According to PBEsol ΔSCF on HSE06 geometries, an O atom (bonded to 2 Si at 1.63 to 1.64 Å with an angle of 140°; 4.7 Å from the defect's centre; 5.3 Å into the amorphous SiO2 from the interface) at an O vacancy (charge 0; 4.3 Å into the amorphous SiO2 from the interface) in a stack of SiO2 on (1-100) GaN (remark: atoms' shifts narrowly missed their lab check; one small model of the interface) has an EB − ⟨EB⟩ for O 1s (average taken inside the amorphous SiO2 without the defect) of -0.11 eV, an O 1s initial-state shift with respect to the average binding energy in the interior of the amorphous SiO2 without the defect of 0.10 eV and a core-hole relaxation contribution to the O 1s chemical shift vs. the defect-free a-SiO2 interior average of -0.21 eV.

According to RPBE//r2SCAN+rVV10, the etch step (*N)2(*NH)SiH + HCl(g) → (*N)(*NH)SiHCl + *NH (HCl breaking the Si-N back bond (to *N)) on β-Si3N4(0001) with 6.0 Si-H and 6.0 NH per nm² (1.50 nm² cell) (remark: r2SCAN+rVV10 missed its lab check on barriers) has an activation energy from the adsorbed state of 1.50 eV, a TS energy relative to isolated reactants of 1.45 eV and a reverse activation barrier of 0.18 eV.

At the LAK on r2SCAN geometries level, an O atom (bonded to 1 In, 2 Ga and 1 Zn; 2.44 Å from the defect) at interstitial H (charge -1; as a hydroxyl; nearest metals Ga at 2.4 Å, In at 2.8 Å, Zn at 2.9 Å, Zn at 3.0 Å and Ga at 3.6 Å) in a-In–Ga–Zn–O with cation ratio In:Ga:Zn = 3:2:1 (remark: such values missed their lab check; a learned potential made the glass; it may ionize in a larger cell; metals trap two of the electrons, and in HSE06 such forms are almost never as stable as charge +1; includes a lasting rearrangement of the glass) shows a C_Q(¹⁷O) of 2.28 MHz.

At the PBE0-D3(BJ)//ωB97X-D3(BJ) level, the gas-phase dissociation MoO2H(iPr-amd) → MoO2(iPr-amd) + H (iPr-amd: N,N'-diisopropylacetamidinato) (remark: not checked against measurements) shows a D_0 of 2.32 eV.

According to PBEsol ΔSCF on r2SCAN+rVV10 geometries, a surface O atom (bonded to 2 H and Al; donating 2 H bonds to O; level with the adsorbate-free surface's top heavy atom) beside reacted H2S (split into SH (on Al) and H (on O)) on hydroxyl-covered α-Al2O3(1-102) bearing 4.1 bridging and 4.1 terminal OH per nm² (coverage 0.82 per nm²) (remark: its lab check passed, but had no case like this; other products may be lower) has a binding energy Eb of the oxygen 1s level with respect to the vacuum level of the surface without adsorbates (calibrated to one measured line) of 537.92 eV and an O 1s core-level shift with respect to the substrate line of 2.05 eV.

At the r2SCAN with HSE06 band edges level, an Au interstitial defect (Au_i) in ferroelectric lithium metaniobate (in the growth that favours it most, with chemical potentials relative to the elements of 0 eV for Au) (remark: a lower state may be missing; not checked against measurements) shows an energy of formation for net charge +2 with the electron chemical potential at the VBM of -1.36 eV.

According to r2SCAN ΔSCF on r2SCAN+rVV10 geometries, a C atom (bonded to 2 H, C and Zn, and to Hf of the surface) of intact adsorbed ZnEt2 on amorphous HfO2 surface with F at an areal density of 6.7 atoms/nm² (coverage 0.84 per nm²) (remark: not checked against measurements; one small patch, and a learned potential made the glass; the surface is metastable, as it has a lower form; a bond of the surface opens) has a CLS of C 1s relative to C bonded to 2 H, C and Zn in diethylzinc vapour of 0.03 eV, a ΔEIS(C 1s) relative to C bonded to 2 H, C and Zn in ZnEt2 gas of 1.27 eV and a final-state (screening) part of the C 1s shift (relative to C bonded to 2 H, C and Zn in gaseous ZnEt2) of -1.24 eV.

According to r2SCAN+rVV10, the band of the C-H stretch of CH2 bonded to C and N (mixed with the antisymmetric C-H stretch of CH2 bonded to two C; the highest in wavenumber of 3 such; 2 modes per cell) at the reacting site after the step O-H* + SiMe3(NC4H8) → O-SiMe2(NC4H8)* + CH4 on amorphous SiO2 surface model (OH coverage = 4.1 nm⁻²) (1.5 nm² cell) (remark: such values missed their lab check in r2SCAN+rVV10; one small patch, and a learned potential made the glass; the product may have lower forms) has an intensity-weighted band center in the harmonic approximation of 3076 cm⁻¹, a band position with Morse anharmonic correction of 2944 cm⁻¹ and a harmonic wavenumber after deuteration (H → D) of 2278 cm⁻¹.

According to r2SCAN+rVV10, a surface Si atom (bonded to 3 Si, and to C of the adsorbate; 2.0 Å below the adsorbate-free surface's top heavy atom) beside reacted AlMe2(OiPr) (split into C4H10AlClO (with Cl from the slab, with no bond to the surface) and CH3 (on Si)) on Si(111), with one Cl on each top Si atom (coverage 0.87 per nm²) (remark: other products may be lower) has a length of the shortest silicon–silicon bond of 2.35 Å, a max. Si-Si bond distance of 2.36 Å and a Si–C bond length to the adsorbate of 1.88 Å.

According to rev-vdW-DF2, oxygen ingress at the (10-10) face of ruthenium (the most weakly bound atom of an adsorbed layer of 14.4 O atoms/nm² (10 per cell), with the others left on the surface, from its most stable site up to 2.15 Å deep to that 2.15 to 4.3 Å deep) (remark: not checked against measurements) has an energy barrier for the entire pathway, neglecting zero-point vibrational energy of 2.24 eV, a zero-point energy correction to the barrier of -0.03 eV and an attempt frequency at 300 °C of 8.7e+12 s⁻¹.

At the DFT (PBEsol) level, Al substituting for Mo at the coincidence interface of tetragonal MoSi2(110) with Ru(0001) (one solute atom per 1.24 nm², matched at 7:19 surface cells, rotated by 4.2°, Ru strained by 1.6% and 1.3%) (remark: the same calculation in r2SCAN missed its lab check; an idealized interface, with no sites tried inside the Ru; a lower structure may exist; a lower, rearranged form isn't counted; the conductor would break within itself first) shows a change in Griffith work of interfacial separation per solute atom (Rice-Wang, negative if embrittling), solute on the ruthenium fracture surface of -0.66 eV.

According to harmonic transition-state theory on optB88-vdW//rev-vdW-DF2, the reaction Si2H6* → SiH3SiH2* + H* on Si-terminated NbSi2(10-12) precovered with 7.8 CH3O per nm² (1.53 nm² cell) (remark: the same calculation in rev-vdW-DF2 missed its lab check on clean surfaces' barriers; the surface itself rearranges; an adsorbed state may be short-lived; the barrier may be far too high, as the top wasn't joined to the reactant; no saddle, as the path falls straight to the products) has a 300 °C reverse rate constant per site at unit coverages, log10(k/s⁻¹) of 7.6.

According to r2SCAN with HSE06 band edges, interstitial Ru in rhombohedral BaTiO3 in R3m (remark: a lower state may be missing; less sure for a partly filled d or f shell; an unsure finite-size correction; the carriers may be the host's own; a charge may not be stable; the host's gap is unsure) has a trap level Et − Ev (4+/5+) of 0.33 eV and a trap depth Ec − Et (4+/5+) of 3.63 eV.

At the r2SCAN ΔSCF on r2SCAN+rVV10 geometries level, a Cl atom (in Cl3Si; bonded to Si; one of 3 alike) of the adsorbed product of the step O-H* + SiCl4 → O-SiCl3* + HCl on dimerized Ge(100) (2×1) fully covered by OH/H pairs, one per dimer, with the OH groups in line along one side of the row (coverage 0.78 per nm²) (remark: not checked against measurements; the product may have lower forms) shows an EB(Cl 2p3/2) − EB(Cl 2p3/2, Cl bonded to Si in SiCl4 gas) of -1.65 eV, a Cl 2p3/2 CLS in the initial-state approximation, relative to Cl bonded to Si in isolated SiCl4 molecules of -0.08 eV and a final-state relaxation contribution to the Cl 2p3/2 chemical shift from chlorine bonded to silicon in the free SiCl4 molecule of -1.57 eV.

At the r2SCAN meta-GGA level, an O atom (bonded to 4 In; 3.91 Å from the defect) at interstitial H (charge +1; as a hydroxyl; nearest metals In at 2.5 Å, In at 2.6 Å, In at 2.7 Å, In at 2.8 Å and In at 2.9 Å) in amorphous In2O3 (a-In2O3) (remark: not checked against measurements; a learned potential made the glass; without the cell's charged background, about 0.2 eV higher per unit of positive charge; with the core hole its sign may differ) shows an initial-state ΔBE(O 1s) vs. the O mean in the defect-free film of 0.31 eV and a defect-induced initial-state shift in the O 1s binding energy of the same atom of 0.36 eV.

At the HSE06 hybrid DFT level, the B–Mg complex (B_Ga–Mg_Ga) in wurtzite gallium mononitride in P63mc, No. 186 (charge 0, spin 1/2, about C1 symmetry, nucleus: Ga with 4 N at 1.92 to 1.94 Å, 1.93 Å from the atom with the most spin) (remark: the isotropic part lacks core polarization) shows a ⁶⁹Ga principal hyperfine coupling constant (smallest in magnitude) of -104 MHz, a middle principal value of A(⁶⁹Ga) by magnitude of -104 MHz and a largest-magnitude principal value of the ⁶⁹Ga hyperfine tensor of -107 MHz.

According to HISS, an O vacancy with added Cl near the interface of Al2O3 on cation-terminated In0.5Ga0.5As(001) (0.1 Å into the In0.5Ga0.5As from interface 1, the upper cation-terminated (001) face of In0.5Ga0.5As against Al2O3) (remark: one site in one model; one charge is only metastable; includes a wider rearrangement of the stack; its depth differs with its charge; the same calculation in HSE06 missed its lab check) has a Fermi level position above the In0.5Ga0.5As VBM where the stable charge state changes between +1 and 0 of 1.58 eV and a Fermi level position above the In0.5Ga0.5As VBM where the stable charge state changes between +1 and -1 of 0.89 eV.

At the r2SCAN+rVV10//rev-vdW-DF2 level, Ni(PF3)4(g) + SiH4(g) → NiSi(s) + 4 PF3(g) + 2 H2(g) (remark: this method missed its lab check, putting depositions too far uphill) shows a ΔG_rxn (200 °C, each gas at 1 bar) of -1.58 eV, a ΔG_rxn (300 °C, each gas at 1 bar) of -2.15 eV and a ΔG_rxn (400 °C, each gas at 1 bar) of -2.72 eV.

According to r2SCAN meta-GGA, an In atom (bonded to 4 O; 3.07 Å from the defect) at an O vacancy with one H 3.6 Å away (charge -1; as H on metal; the missing O was bonded to 3 In; the metals nearest to the vacant site are Ga at 1.7 Å, In at 1.7 Å, In at 2.3 Å, In at 3.1 Å and In at 3.1 Å) in a-In–Ga–Zn–O with cation ratio In:Ga:Zn = 3:1:1 (remark: not checked against measurements; a learned potential made the glass; it may ionize in a larger cell; metals trap two of the electrons, and in HSE06 such forms are almost never as stable as charge +1; without the cell's charged background, about 0.2 eV higher per unit of positive charge; with the core hole its sign may differ) has an initial-state ΔBE(In 1s) vs. the In mean in the defect-free film of 0.14 eV and a defect-induced initial-state shift in the In 1s binding energy of the same atom of -0.07 eV.

According to r2SCAN meta-GGA, a Zn atom (bonded to 3 O; to 4 O without the defect; 2.44 Å from the defect) at an O vacancy (charge 0; the missing O was bonded to 1 Ga and 3 Zn; nearest metals Zn at 1.6 Å, Ga at 1.6 Å, Zn at 2.4 Å, Zn at 2.4 Å and Ga at 3.2 Å) in amorphous gallium-zinc oxide (1:5 Ga:Zn) (remark: not checked against measurements; a learned potential made the glass; with the core hole its sign may differ) has an initial-state ΔBE(Zn 1s) vs. the Zn mean in the defect-free film of 0.49 eV and a defect-induced initial-state shift in the Zn 1s binding energy of the same atom of 0.72 eV.

According to HSE06 on r2SCAN geometries, an O atom (bonded to 1 In, 1 Ga and 2 Zn; 3.84 Å from the defect) at interstitial H (charge +1; as a hydroxyl; nearest metals Ga at 2.5 Å, Ga at 2.5 Å, Zn at 2.9 Å, In at 3.0 Å and In at 3.9 Å) in a-In–Ga–Zn–O with cation ratio In:Ga:Zn = 1:2:1 (remark: such values missed their lab check; a learned potential made the glass; the sign means little, as η is near 1) has a C_Q(¹⁷O) of -3.64 MHz.

At the HSE06 on r2SCAN geometries level, an O atom (bonded to 2 Ga and 1 Zn; 2.01 Å from the defect) at interstitial H (charge +1; as a hydroxyl; nearest metals Zn at 2.3 Å, Ga at 2.6 Å, In at 2.6 Å, In at 2.7 Å and Ga at 2.9 Å) in a-In–Ga–Zn–O with cation ratio In:Ga:Zn = 2:3:1 (remark: such values missed their lab check; a learned potential made the glass) shows a C_Q(¹⁷O) of -4.84 MHz.

At the optB88-vdW on rev-vdW-DF2 geometries level, an ordered monolayer of the silanetriol C6H8O3Si (O-H* + R-Si(OH)3 → O-Si(OH)2R* + H2O, R = phenyl) on 4H-SiC(0001), with one OH on each top Si atom (4.88 molecules per nm², 2 per cell) (remark: this kind of calculation missed its lab check; on the hexagonally stacked one of this polytype's two terraces; such changes were mostly too negative; the silanes aren't cross-linked; the uncoated slab has two close forms, which differ in work function) shows a vacuum level shift ΔE_vac on coating, excluding band bending of -0.13 eV.

According to PBE0-D3(BJ)/SMD//B3LYP-D4, Ge–O bond cleavage in Ge(OH)3-OSiH3, a cluster model of oxidized SiGe, via acidic hydrolysis with H3O⁺ in aqueous solution (4 further explicit waters, etchant at 1 mol/L, associative path) (remark: this method missed its lab check; probably too high, as the hydronium must stay beside the bond) has a relative free energy of the product complex (PC) at 25 °C, with the sum of the isolated reactants set to zero of 27.0 kJ mol⁻¹.

At the PBEsol on r2SCAN geometries level, Be diffusing by the vacancy mechanism in Ni2Al3 in P-3m1, No. 164 (on Ni's site, paired with a vacancy of Ni) (remark: not checked against measurements; the whole cell distorts, so it may depend on the cell's size; an upper bound; activation energies built on it missed their lab check) shows a migration barrier within the (001) plane of 2.52 eV, an upper limit on the migration energy for diffusion in all three dimensions of 2.71 eV and a peak energy of the highest impurity–vacancy exchange step, measured from the most strongly bound impurity–vacancy pair of 2.22 eV.

At the HISS level, H at an interstitial site in amorphous In-Sn-Zn oxide (In:Sn:Zn = 1:1:1 at. ratio) (remark: a learned potential made the glass; the activation energy is too high, to judge by measurements on In-Ga-Zn oxides) shows a σ(Em) for long-range migration from the deepest site, over samples, q = +1 of 0.26 eV.

According to r2SCAN+rVV10, the reaction Si-Si + NH3 → Si-NH2 + H-Si of one molecule with one Si-Si bond in amorphous Si52N56H16 (a model of Si-rich SiN:H at 13 at.% H concentration) (at one 2.6 Å bond picked for a low transition state, with the attacked Si bonded to 2 N and 2 Si, and the leaving Si to 1 N and 3 Si at angles of 109°, 112° and 126° to the bond, with the molecule beside it, before it reacts) (remark: the glass is a bond-switching model) has a Bader charge on the attacked Si atom of 2.06 e, a Bader charge on the leaving Si atom of 0.93 e, a partial charge (Bader) on the molecule's N of -1.31 e and a partial charge (Bader) on the transferred H of 0.44 e.

At the RPBE//rev-vdW-DF2 level, the reaction Hf(MeCp)(CH3)* → Hf(MeCp)* + CH3* on Si-terminated HfSi(210) (axes b < c < a) (remark: this method puts whole depositions too far uphill) shows a ΔE of reaction with adsorbates at infinite separation of 1.06 eV.

According to r2SCAN-D4/SMD//B3LYP-D4, the oxidation of the Si–Ge bond in SiGe (modeled by the cluster Si(GeH3)2(OH)-GeH3) by H2O2 combined with HF in aqueous solution (3 further explicit waters, etchant at 1 mol/L, its parts already together, multistep oxidation) (remark: this method missed its lab check; a structure keeps a stray imaginary mode; ωB97M-V's barriers for Ge and SiGe are far above those from measured etch rates) has an activation free energy at 25 °C (largest rise from the reactants or any earlier minimum) of 80.0 kJ mol⁻¹ and a log₁₀(k_TST/s⁻¹) per bond (25 °C, [preassociated etchant] = 1 M) of -1.2.

According to r2SCAN meta-GGA, an In atom (bonded to 5 O; to 6 O without the defect; 2.47 Å from the defect) at an O vacancy holding one H (charge -1; as H on metal; the missing O was bonded to 2 In and 2 Zn; nearest metals Zn at 1.5 Å, In at 1.7 Å, Zn at 2.1 Å, In at 2.5 Å and In at 3.5 Å) in a-In–Ga–Zn–O with cation ratio In:Ga:Zn = 2:1:3 (remark: such values missed their lab check, which had only other elements; a learned potential made the glass; it may ionize in a larger cell; metals trap two of the electrons, and in HSE06 such forms are almost never as stable as charge +1) has a ¹¹⁵In nuclear quadrupole coupling constant (C_Q) of 191 MHz and a quadrupolar asymmetry parameter ηQ of 0.86.

According to r2SCAN with a full core hole, an O atom (neighbours Ga at 1.89 Å (which has 5 O), Zn at 2.05 Å (4 O), Zn at 2.10 Å (5 O), In at 2.19 Å (4 O)) in InGaZnO4 (amorphous, quench rate = 3 K/ps) (defect-free, quenched sample 7, 1 eV broadening, energy scale calibrated to ZnO's measured peak) (remark: not checked against measurements; a learned potential made the glass) has an oxygen K-edge photoabsorption cross section at peak 1 of 2 of 1.19 Mb and a σ_peak (O K-edge, 2nd of 2 peaks) of 0.53 Mb.

According to rev-vdW-DF2, the surface reaction RuF* → Ru* + F* on the Al/Ru-terminated RuAl(110) surface (remark: the saddle has no imaginary mode on a rigid slab) has a r(Ru···F) of the scissile bond in the transition structure of 2.63 Å, a Bader charge on the adsorbate in the transition state (net) of -1.39 e and a ZPE(TS) − ZPE(reactant state) of -0.01 eV.